Simulation summary

S (space group P2$_1$/c), -3.6% biaxial (100) strain at constant perpendicular cell length by HSE03 => calculated smallest direct gap 3.017 eV
MgPd$_5$AlGa (space group I4mm) by GGA-PBEsol => energy of formation -0.71 eV/atom